Computed values

ωB97M-V//ωB97X-D3(BJ) gives the loss of H⁻ from FeH$_2$(CO)$_4$ on gas-phase electron attachment to leave neutral FeH(CO)$_4$ (remark: not checked against measurements) a thermochemical threshold energy at 0 K of 2.00 eV. RPBE//r2SCAN+rVV10 gives the reaction F(g) → F(surface) on initially clean Si(100)-p(2×2) with buckled dimers after adsorption of 6.8 F atoms per nm² (1.18 nm² surface cell) (remark: r2SCAN+rVV10 missed its lab check on metals) a mean reaction energy (from zero up to this coverage) of -5.36 eV. r2SCAN ΔSCF on r2SCAN+rVV10 geometries predicts that an O atom (bonded to C and Al; accepting 2 H bonds from O) of intact adsorbed AlMe2(OiPr) on hydroxyl-terminated α-Al$_2$O$_3$(0001) at a bridging OH coverage of 15.3 nm⁻² (θ = 0.73 nm⁻²) (remark: not checked against measurements) has a core-level O 1s binding-energy shift (relative to O bonded to C and Al in gaseous AlMe2(OiPr)) of -1.54 eV, an initial-state part of the O 1s shift (relative to O bonded to C and Al in gaseous AlMe2(OiPr)) of -0.63 eV and a final-state (screening) part of the O 1s shift (relative to O bonded to C and Al in gaseous AlMe2(OiPr)) of -0.91 eV. r2SCAN+rVV10 predicts that the reaction Si-O + H2O → Si-OH + H-O of one molecule with one Si-O bond in densified amorphous SiO2 (at one 1.61 Å bond picked as typical, with the attacked Si bonded to 4 O, and the leaving O to 2 Si at an angle of 143° to the bond) (remark: barely checked against measurements; the glass is a bond-switching model; probably about 0.2 eV too low, to judge by coupled cluster on molecules) has a transition-state energy (relative to the free gas and the empty glass) of 1.59 eV. scalar-relativistic MP2 predicts that an isolated pair of neutral Cu and Pt atoms (lowest electronic state found, head-on collision, by centre-of-mass energy) (remark: not checked against measurements; lacks spin-orbit coupling, which matters here; less sure, as one determinant describes the pair poorly) has a distance of closest approach (at 30 eV) of 1.349 Å. harmonic transition-state theory on RPBE//rev-vdW-DF2 gives the reaction C$_2$H$_5$* + O* → CH$_3$CH* + OH* on the Ru(10-11) surface a log10 of the forward rate constant in s⁻¹ (200 °C, per site at unit coverages) of 1.0, a log10 of the forward rate constant in s⁻¹ (300 °C, per site at unit coverages) of 3.2, a log10 of the forward rate constant in s⁻¹ (400 °C, per site at unit coverages) of 4.7 and a log10 of the backward rate constant in s⁻¹ (300 °C, per site at unit coverages) of 3.5. optB88-vdW//rev-vdW-DF2 gives the reaction W(Cp)* → W* + (Cp)* on W(110) (remark: the same calculation in rev-vdW-DF2 missed its lab check; no saddle, and the path may rise further) an energy of the proposed path's top above the adsorbed reactant of 0.33 eV. r2SCAN meta-GGA predicts that an extra Cu atom in fluorosilicate glass (SiOF) with 7% F (mean over cells' lowest sites) (remark: not checked against measurements; the glass is a bond-switching model) has a transition level above valence band (+2/+1) of 0.17 eV and a transition level above valence band (+1/-1) of 4.57 eV. r2SCAN meta-GGA predicts that the monoclinic β polymorph of Ga$_2$O$_3$ (C2/m) with Ga-site Nb doping (site fraction 4.17%, dopant density 1.6×10²¹/cm³) (periodic array of neutral dopants, site beside 6 O, at the undoped r2SCAN lattice, site symmetry m) (remark: the same calculation in HSE06 missed its lab check; dopant states pin the Fermi level, so the carrier count is an estimate) has a change from spin-orbit coupling in the optical effective mass (undoped host with as many electrons in rigid bands) of 0.0 %. harmonic transition-state theory on rev-vdW-DF2 predicts that the elementary step ScHI$_2$* → ScI$_2$* + H* at the Al/Sc-terminated (111) surface of Al$_3$Sc (remark: this method missed its lab check on barriers) has a log10 of the forward rate constant in s⁻¹ (200 °C) of 11.3, a log10 of the forward rate constant in s⁻¹ (300 °C) of 11.7, a log10 of the forward rate constant in s⁻¹ (400 °C) of 11.9 and a log10 of the backward rate constant in s⁻¹ (300 °C, per site at unit coverages) of 11.3. transition-state theory on r2SCAN+rVV10 predicts that the reaction [C6H4N3]* + Ru(tmm)(CO)3 → [C6H4N3]Ru(tmm)(CO)2* + CO (Ru(tmm)(CO)3 = tricarbonyl(trimethylenemethane)ruthenium) at a full inhibitor layer of benzotriazole (bound by benzotriazole → C6H4N3* + ½ H2; 4.7 per nm²), less one molecule per cell, on clean copper (111) surface (A = 1.48 nm², P = 10 Pa) (remark: not checked against measurements; with estimated vibrations) has a log10 of the rate constant of desorption of the gaseous product in s⁻¹ (250 °C) of 4.3 and a log10 of the reaction probability per collision (250 °C) of -18.3. r2SCAN + Landauer transport gives the CsCl-type RuAl Σ3 (112)[1-10] symmetric tilt boundary with interstitial O (number of solute atoms per unit GB area = 2.29 nm⁻²) (remark: this method missed its lab check on pure metals' clean boundaries) a specific resistance added to the clean boundary's of 0.302 fΩ m², a specific resistance of 0.957 fΩ m², a mean electron reflection probability of 56.7 % and a Landauer conductance per area of 0.5924 ×10¹⁵ S/m². rev-vdW-DF2 predicts that Al(CH3)Cl2 adsorbed on Mo(321) (remark: this method missed its lab check; some starts fell apart, so it may be short-lived) has an adsorption energy (negative if bound) of -3.12 eV and a formation energy (against Al(s), CH4(g), HCl(g) and H2(g)) of -4.65 eV. r2SCAN meta-GGA predicts that Ge_In point defect close to the interface of amorphous HfO$_2$ on amorphous In$_2$O$_3$ (a-In$_2$O$_3$ side of interface 1, d = 3.1 Å) (remark: one site in one model; shallow levels aren't counted; includes a wider rearrangement of the stack) has a stable charge with the Fermi level at the VBM of amorphous In2O3 of 3 e and a stable charge with the Fermi level at the CBM of amorphous In2O3 of 1 e. optB88-vdW//rev-vdW-DF2 predicts that OSiO adsorbed on Si-terminated NiSi2(111) (remark: the same calculation in rev-vdW-DF2 missed its lab check) has a formation energy (against H2O(g), SiH4(g) and H2(g)) of -2.84 eV. r2SCAN+rVV10 predicts that sphalerite-structure GaN:(Mg,Nb) with 16.7 at.% Mg and 8.33 at.% Nb relative to all cations (fully relaxed Ga$_{36}$Mg$_8$Nb$_4$N$_{48}$ supercell, one special quasi-random structure) has an effective coordination number of Ga of 3.9, a mean bond length of Ga of 1.948 Å, an effective coordination number of Nb of 3.9, a mean bond length of Nb of 1.947 Å, an effective coordination number of Mg of 3.9 and a mean bond length of Mg of 2.046 Å. r2SCAN+rVV10 with HSE06 band edges gives arsenic-site boron in cubic ordered In$_{0.75}$Al$_{0.25}$As in P-43m (ordered alloy, under the most favorable growth conditions for the defect, Δμ_B = -0.12 eV and Δμ_As = -0.72 eV relative to the elemental phases) (remark: not converged with the cell's size; not checked against measurements) a formation energy with Fermi level at valence band top (charge 0) of 3.39 eV. DFT (PBEsol) predicts that vacancy-assisted diffusion of substitutional sulfur on oxygen sites in monoclinic zirconia in P2$_1$/c (path: the lowest for long-range travel within one plane, charge +2) (remark: a rival form or path lies close; not checked against measurements) has a lowest principal value of the saddle's elastic dipole less the ground state's orientation average (positive if it expands the crystal) of -1.8 eV, a middle principal value of the saddle's elastic dipole less the ground state's orientation average (positive if it expands the crystal) of 3.7 eV and a highest principal value of the saddle's elastic dipole less the ground state's orientation average (positive if it expands the crystal) of 11.4 eV. optB88-vdW//rev-vdW-DF2 gives CH$_2$CH* → C$_2$H$_2$* + H* on the Si-terminated (10-11) surface of hexagonal MoSi$_2$ (remark: not checked against measurements) a reaction energy (each species adsorbed separately) of -0.17 eV. CCSD(T)//ωB97X-D3(BJ) predicts that the gas-phase dissociative electron attachment e⁻ + GeMe2(SiH3) → GeMe(SiH3) + CH3⁻ (remark: not checked against measurements) has a thermochemical threshold energy at 0 K of 2.20 eV. r2SCAN-D4/SMD//B3LYP-D4 gives the aqueous cleavage of the Si-O bond of SiF3-OB(OH)3⁻ (a cluster model of borosilicate glass) by acid hydrolysis with H3O⁺ (3 additional explicit H₂O, etchant at 1 mol L⁻¹, associative reaction path) (remark: this method missed its lab check) a Gibbs energy of the reactant complex relative to the separated reactants (25 °C) of -12.4 kJ/mol, a Gibbs energy of the first transition state relative to the separated reactants (Si-O forms, 25 °C) of 9.3 kJ/mol, a Gibbs energy of the first intermediate relative to the separated reactants (adduct, 25 °C) of 1.1 kJ/mol, a Gibbs energy of the second transition state relative to the separated reactants (H transfer, 25 °C) of 10.2 kJ/mol, a Gibbs energy of the second intermediate relative to the separated reactants (adduct, 25 °C) of 0.6 kJ/mol and a Gibbs energy of the third transition state relative to the separated reactants (H transfer, 25 °C) of 2.4 kJ/mol. r2SCAN meta-GGA predicts that an O atom (bonded to 2 In and 2 Zn; 3.94 Å from the defect) at an O vacancy (charge 0; the missing O was bonded to 1 In and 2 Zn; nearest metals Zn at 1.6 Å, Zn at 1.7 Å, In at 1.9 Å, Zn at 3.0 Å and Zn at 3.0 Å) in amorphous In-Ga-Zn oxide (In:Ga:Zn = 1:3:6) (remark: not checked against measurements; a learned potential made the glass; with the core hole its sign may differ) has an initial-state O 1s binding-energy shift (relative to its element's mean in the defect-free film) of -0.19 eV and an initial-state O 1s binding-energy shift (relative to the same atom without the defect) of -0.12 eV. LAK on r2SCAN geometries predicts that an O atom (bonded to 3 In and 1 Zn at 1.98 to 2.27 Å) in amorphous mixed oxide of indium, gallium and zinc in the atomic proportions 1:2:1 (quenched sample no. 1, free of defects) (remark: such values missed their lab check; a learned potential made the glass) has a quadrupole coupling C_Q of ¹⁷O of -1.42 MHz. RPBE//r2SCAN+rVV10 predicts that the etch step *NbOF + *F → NbOF2(g) (the Nb is an adatom, and takes F from the terrace) on Nb(110) with a terrace F density of 0.8 per nm² (1.23 nm² surface cell) (remark: not checked against measurements; a higher saddle may lie on the way; the open-shell product is less sure) has an overall barrier (largest rise from any state to a later one, desorption included) of 3.01 eV. r2SCAN+rVV10 predicts that H$_2$S/Ge(111):H, with each top-layer Ge bonded to a single H (undissociated, 0.80 molecules/nm²) (remark: not checked against measurements) has an adsorption energy (negative if bound) of -0.12 eV. ωB97M-V/SMD//B3LYP-D4 predicts that the intermediate in the aqueous oxidation of the Si-Si bond of Si(SiH3)(OH)F-SiH3 (a cluster model of silicon) by H2O2 (3 further explicit waters, etchant at 1 mol/L, multistep oxidation; at this point: adduct) has a Si-Si Wiberg bond order (bond to the leaving group) of 0.88, an intrinsic atomic orbital charge on the central Si of 1.14 e and an intrinsic atomic orbital charge on the leaving Si of 0.30 e. r2SCAN meta-GGA predicts that an O atom (bonded to 1 In, 2 Ga and 1 Zn at 1.90 to 2.31 Å) in low-density amorphous InGaZnO$_4$ (5.53 g/cm³) (quenched sample no. 2, free of defects) (remark: such values missed their lab check; a learned potential made the glass) has a quadrupole coupling C_Q of ¹⁷O of 2.72 MHz and a field-gradient asymmetry η of 0.89. ωB97M-V//ωB97X-D3(BJ) gives the gas-phase dissociative ionization e⁻ + GeHF2 → GeF2 + H⁺ + 2 e⁻ (remark: not checked against measurements) a thermochemical threshold energy at 0 K of 14.38 eV. PBE0-D3(BJ)//ωB97X-D3(BJ) gives the reactant complex of the gas-phase abstraction Ir(MeCp)(chd) + NH2 → Ir(cyclo[C(CH2)CHCHCHCH])(chd) + NH3 (doublet; chd: 1,3-cyclohexadiene) (remark: not checked against measurements) an enthalpy at 298 K relative to the separated reactants of -10.0 kJ/mol. PBE0-D3(BJ) predicts that gaseous Ti(NH2)(OMe)3 has a Ti-N distance (centre to ligand) of 1.893 Å, a Ti-O distance (centre to ligand) of 1.789 Å, an intrinsic atomic orbital charge on the central Ti of 1.48 e and a Bader charge on the central Ti of 2.29 e. transition-state theory with Eckart tunneling on PBE0-D3(BJ)//ωB97X-D3(BJ) gives the gas-phase formation of AlH(CH$_3$)Cl and CH$_3$SiH$_2$SiH$_3$ from Al(CH$_3$)$_2$Cl and Si$_2$H$_6$ via ligand exchange (remark: not checked against measurements) a log10 of the rate constant in cm³ molecule⁻¹ s⁻¹ (100 °C, high-pressure limit) of -27.1, a log10 of the rate constant in cm³ molecule⁻¹ s⁻¹ (200 °C, high-pressure limit) of -24.6, a log10 of the rate constant in cm³ molecule⁻¹ s⁻¹ (300 °C, high-pressure limit) of -22.9 and a log10 of the rate constant in cm³ molecule⁻¹ s⁻¹ (400 °C, high-pressure limit) of -21.7. ωB97M-V//PBE0-D3(BJ) gives the gas-phase reaction BH2OCH(CH2N(CH3)2)(CH3) → CH3CHCHN(CH3)CH3 + BH2OH (remark: not checked against measurements) a reaction enthalpy at 298 K of 87.4 kJ/mol.